Simulation summary

formula, system, theory, remark, Al 2p core-electron binding energy shift (ΔCEBE) relative to the pristine lattice [eV]
sapphire (Al2O3), "Sn_Al, charge -1, atom: Al with 6 O at 1.90 to 1.93 Å, 3.0 Å from the defect", HSE06 ΔSCF on r²SCAN geometries, "such values missed their lab check, which had only other elements", -0.57